First-principles data

Crystal & Space group & System & Theory & Remark & Result \\
\hline
Ge$_{3}$Si$_{3}$N$_{8}$ & P-6, No. 174 & biaxial ε$_{∥}$ = +2%, (0001) plane & r2SCAN & without LO-TO splitting & highest zone-center phonon 964 cm⁻¹ \\
TiWTe8 & P422 & on the lattice of HfWTe8 & PBEsol & - & mean distance to the nearest neighbour 2.824 Å; mean distance from the Ti site to its 8 nearest neighbours 2.866 Å \\